DFT results

| Crystal | Symmetry | Case | Theory | Remark | Result |
|---|---|---|---|---|---|
| [In(HS)(H2O)5]2+ in water | - | distorted octahedral, singlet; ligand, in any protonation state: sulfide | ωB97M-V/SMD//B3LYP-D4 with no outer waters | - | IAO net charge q(In) 1.50 e; IAO fragment charge of the HS ligand -0.37 e; average IAO charge per water ligand 0.18 e; highest IAO charge on any H atom 0.443 e |
| nickel–zirconium neutral-atom pair in isolation | - | lowest state found, classical two-body scattering using the repulsive portion of V(R), COM collision energy | scalar-relativistic r2SCAN | not checked against measurements | momentum-transfer cross section at 100 eV 3.65 Å²; momentum-transfer cross section at 300 eV 2.36 Å²; momentum-transfer cross section at 1000 eV 1.36 Å²; momentum-transfer cross section at 3000 eV 0.722 Å² |
| dissociative ionization of gas-phase BH(OH2) by electron impact to give B(OH2)⁺ + H + 2e⁻ | - | - | CCSD(T)//ωB97X-D3(BJ) | not checked against measurements; a structure keeps a stray imaginary mode; the neutral has a lower form | thermochemical onset at 0 K 9.73 eV |
| amorphous In-Ga-Zn-O (In:Ga:Zn = 2:2:1) | - | Ga atom (bonded to 4 O; 2.29 Å from the defect) at interstitial H (charge -1; as a hydroxyl; nearest metals Ga at 2.3 Å, In at 2.6 Å, In at 2.7 Å, Ga at 2.7 Å and In at 2.9 Å) | LAK on r2SCAN geometries | such values missed their lab check; a learned potential made the glass; the structure isn't a minimum in HSE06; metals trap two of the electrons, and in HSE06 such forms are almost never as stable as charge +1 | nuclear quadrupole coupling constant C_Q of ⁷¹Ga -8.5 MHz |
| the gas-phase dissociation CrO2Cl2⁺ (rearranged) → CrO2Cl + Cl⁺ | - | - | ωB97M-V//ωB97X-D3(BJ) | not checked against measurements; unsure, as CCSD(T) disagrees; the double hybrid and the other functionals disagree | dissociation energy at 0 K 4.52 eV |
| Si2N2O (disilicon dinitride oxide) | Cmc2_1 | nitrogen-oxygen pair (NO–ON), charge -2, C1 symmetry, atom: the defect's O, with 2 Si as neighbours | r²SCAN | the structure may be metastable in r2SCAN | largest eigenvalue of the on-site force-constant matrix (all other atoms held fixed) 20.8 eV/Å²; on-site force constant along the intermediate principal axis (all other atoms fixed) 14.6 eV/Å²; on-site force constant along the softest direction (all other atoms fixed) 10.2 eV/Å² |
| Σ29 (730)[001] symmetric tilt grain boundary in bcc W | - | - | r²SCAN | - | smallest distance between two W atoms 2.56 Å |
| hydroxylated α-cristobalite SiO2(101) (single silanols, 4.9 OH/nm²) | - | band of the umbrella of CH3 bonded to C (2 modes per cell) at the reacting site after the step O-H* + Hf(MeCp)2Me(OMe) → O-Hf(MeCp)2(OMe)* + CH4, A_cell = 1.6 nm² | PBEsol | not checked against measurements; the product may have lower forms; rough, from few k-points | sum of the two in-plane components of the infrared intensity per cell 4.5 km/mol |
| CrB-type tantalum monoboride | - | - | PBEsol + Boltzmann transport | the same calculation in r2SCAN missed its lab check | electron-phonon resistivity at 295 K along [100] 10.8 micro-ohm cm; ρb(295 K), phonon-limited 7.63 micro-ohm cm; electron-phonon resistivity at 295 K along [001] 7.29 micro-ohm cm; average electrical resistivity over crystal directions at 295 K, phonon scattering only 8.32 micro-ohm cm |
| second transition state in the aqueous cleavage of the Ge-Ge bond of Ge(GeH3)2(OH)-GeH3 (a cluster model of germanium) by OH⁻ | - | 3 further explicit waters, etchant at 1 mol/L, associative path; at this point: Ge-Ge breaks | ωB97M-V/SMD//B3LYP-D4 | - | Ge(central)–Ge(leaving) Wiberg index 0.10; partial charge on the central Ge from IAO population analysis 0.88 e; IAO partial charge of the leaving germanium atom -0.39 e |
| F-terminated Si(100)-(2×1) (one F per dimer atom) | - | etch step (*Si)2(*SiF)SiF + H2O(g) → (*Si)2(*SiF)Si(OH) + HF(g) (H2O replacing F), 1.18 nm² slab model | r2SCAN+rVV10 | - | r(Si–O) (newly formed bond, product) 1.64 Å |
| amorphous In-Ga-Zn-O (In:Ga:Zn = 4:1:1) | - | In atom (neighbours O at 2.05, 2.11, 2.14, 2.23 and 2.26 Å; nearest metal In at 3.14 Å; 2.35 Å from the defect) at an O vacancy (charge +1; the missing O was bonded to 4 In; nearest metals In at 2.2 Å, In at 2.2 Å, In at 2.3 Å, In at 2.7 Å and In at 3.8 Å) | r²SCAN | a learned potential made the glass; it may ionize in a larger cell; this form is never the stable one in HSE06 | atomic s spin population ρs in the PAW sphere 0.012 electrons; atomic p spin population (PAW sphere) 0.007 electrons; d component of the site-projected spin magnetisation (PAW sphere) 0.004 electrons |
| neon–chromium neutral-atom pair in isolation | - | lowest state found, head-on (180° c.m. scattering), c.m. energies | scalar-relativistic LDA | not checked against measurements | minimum internuclear distance at a collision energy of 1000 eV 0.401 Å; minimum internuclear distance at a collision energy of 3000 eV 0.2503 Å |
| AlN (aluminum nitride) | - | interstitial silver (Ag_i), at the lowest point of the migration energy curve | PBEsol | not checked against measurements | lowest principal value of the force dipole tensor at defect charge q = +1, Fermi level at the top of the valence band (positive when it dilates the crystal) 16.1 eV; intermediate principal component of the defect elastic dipole in charge state +1, Fermi energy at the valence-band maximum, positive for a defect that expands the host 17.7 eV; P_max(q = +1, EF = E_VBM), largest eigenvalue of the elastic dipole tensor (positive = expansion) 30.0 eV |
| O vacancy in amorphous Ga–Zn–O with a cation ratio Ga:Zn of 1:5 | - | EF at CBM, ½O2 as reference state, 150-atom structure no. 2 | DD-PBE0 | a learned potential made the glass; not checked against measurements | E_form,min + E_mig (long-range), charge +2 5.44 eV |
| formation of CH3COOH and Si(SiH3)3(OSiH3) from CH3C(O)OOH and Si(SiH3)4 in aqueous solution | - | 1 M undissociated species in pure water, implicit solvent only | PBE0-D3(BJ)/SMD//B3LYP-D4 | checked against only a few measurements | Gibbs free energy of reaction at 25 °C -439.6 kJ/mol |
| gaseous SnCpCl3⁻ | - | doublet, anion of: trichloro(cyclopentadienyl)tin | ωB97X-D3(BJ) | - | center-to-ligand d_min(Sn–C) 2.415 Å; longest center-to-ligand Sn–C distance 3.602 Å; center-to-ligand d_min(Sn–Cl) 2.410 Å; longest center-to-ligand Sn–Cl distance 2.483 Å; Cl–Sn–Cl angle 98 deg; Cl-Sn-Cp angle (min.) 109 deg |
| gas-phase ion-pair formation e⁻ + Sn(hmds)2 → Sn(hmds)⁺ + hmds⁻ + e⁻ | - | hmds: bis(trimethylsilyl)amido | PBE0-D3(BJ)//ωB97X-D3(BJ) | not checked against measurements | thermochemical onset at 0 K 6.53 eV |
| amorphous Si44N62H26 (a model of SiN:H at 20 at.% H concentration) | - | reaction Si-N + CH3OH → Si-OCH3 + H-N of one molecule with one Si-N bond, reaction at one typical 1.76 Å bond, where the attacked Si has 4 N ligands and the departing N binds 1 H and 2 Si at 103° and 121° to that bond | r2SCAN+rVV10 | the glass is a bond-switching model; the attacked bond doesn't fully break | zero-point energy (ZPE) contribution to the transition state energy, referenced to the isolated molecule and the empty glass 0.04 eV; zero-point energy correction to the reaction energy (relative to the free gas and the empty glass) 0.19 eV |
| surface reaction CH3C(C)CHC(C)CH2_ads → CH3C(C)CH_ads + CH2CC_ads over Ru(10-15) | - | - | r2SCAN+rVV10//rev-vdW-DF2 | not checked against measurements | reaction energy at infinite separation of the adsorbed species 0.21 eV |
| hydroxylated monoclinic HfO2(-111), with 2.3 terminal OH and 2.3 bridging OH per nm² | - | gain peak (mostly the bend of CH bonded to two C; the 3rd highest in wavenumber of 3 such) in the infrared difference spectrum (after less before, reacting groups only, field normal to the surface, 20 cm-1 line width) of the step OH* + aniline → NHPh* + H2O, 1.3 nm² cell | r2SCAN+rVV10 | such values missed their lab check in r2SCAN+rVV10; the product may have lower forms | harmonic vibrational frequency 1343 cm^-1 |
| InGaZnO4 (amorphous) | - | O atom (bonded to 3 In and 1 Zn; 2.61 Å from the defect) at an O vacancy holding one H (charge +1; as H on metal; the missing O was bonded to 2 In, 1 Ga and 1 Zn; nearest metals Ga at 2.0 Å, In at 2.3 Å, Zn at 2.3 Å, In at 2.4 Å and Zn at 3.3 Å) | LAK on r2SCAN geometries | such values missed their lab check; a learned potential made the glass; the sign means little, as η is near 1 | ¹⁷O quadrupole coupling C_Q (eQV_zz/h) -1.60 MHz |
| ion-pair production in the gas phase (e + [CuCl]2 → CuCl⁺ + CuCl⁻ + e) | - | - | r2SCAN-D4//ωB97X-D3(BJ) | not checked against measurements | thermochemical onset at 0 K 10.64 eV |
| amorphous phase of Si4O5N2 | - | reaction Si-N + NH3 → Si-NH2 + H-N of one molecule with one Si-N bond, at one 1.71 Å bond picked as typical, with the attacked Si bonded to 1 O and 3 N, and the leaving N to 3 Si at angles of 113° and 119° to the bond, with the molecule beside it, before it reacts | r2SCAN+rVV10 | a learned potential made the glass; other bonds change too | attacked-Si Bader charge 3.13 e; AIM charge on the departing nitrogen atom -2.32 e; q_Bader(N of the molecule) -1.33 e; partial charge (Bader) on the transferred H 0.46 e |